First-principles data

LDA (VWN) predicts that CuAu-ordered AlGaAs2 (P-4m2) (remark: doubtful: it includes the strain energy of another functional's geometry) has an energy relative to the composition-weighted average of GaAs and AlAs in their F-43m forms of 4.815 meV/atom.